otherwise H-covered Si(001)-2×1, reaction H* + Br* → HBr(g) (recombinative desorption) at neighbouring atoms of two dimers in one row (Si-H and Ge-Br), 2.36 nm² cell / RPBE//r2SCAN+rVV10 (remark: r2SCAN+rVV10 missed its lab check on barriers; no saddle was found) / activation energy 2.41 eV